First-principles data

hexagonal GeMn3 (0001) (space group P63/mmc, hexagonal) was studied in r2SCAN, where its work function equals 4.20 eV.

Ca2GePt2 (010) (space group Fdd2, orthorhombic) was studied in r2SCAN, where its work function equals 3.15 eV.

Within the RPA on formation and cohesion (on r²SCAN's orbitals), Nb2O7Sr2 (space group Cmcm, orthorhombic) is found to have a RPA cohesive energy of 6.24 eV/atom and a formation energy in the random phase approximation of -3.13 eV/atom.

Within r2SCAN, GaNiTa4 (100) (space group P4/mcc, tetragonal) (no spin) is found to have a work function of 4.33 eV.

MgO3Zr (11-26) (space group R3c, rhombohedral) was studied in r2SCAN, where its surface energy γ equals 1.78 J m⁻².

HfSbZr (102) (space group Pnma, orthorhombic) was studied in r2SCAN, where its surface energy γ equals 1.60 J m⁻².

Within r²SCAN+U, Fe3Mn2O24P6W (space group R3, rhombohedral) is found to have a calculated smallest direct gap of 1.91 eV.

Ag3MoTe4 (space group P-43m, cubic) was studied in r²SCAN+rVV10, where its net magnetization equals 0.12 Bohr magnetons per atom.

Within the RPA on formation and cohesion (on r²SCAN's orbitals), CuPdS2 (space group Pmna, orthorhombic) is found to have a RPA cohesive energy of 3.37 eV/atom and a formation energy in the random phase approximation of -0.291 eV/atom.

Within r2SCAN, Co3Ga4Mn (space group P4/mmm, tetragonal) is found to have a ΔEf of -0.18 eV/atom.

As measured, SSc (Fm-3m) has a density of 3.59 g/cm³ (pycnometry). Within r²SCAN+rVV10, B1 SSc is found to have a theoretical density of 3.65 g/cm³, an atomisation energy per atom of 5.80 eV/atom and a DOS at EF of 0.503 per eV per atom.

Within rev-vdW-DF2, ClGeH3 (space group Cmc21, orthorhombic) is found to have a ΔEf of -0.21 eV/atom.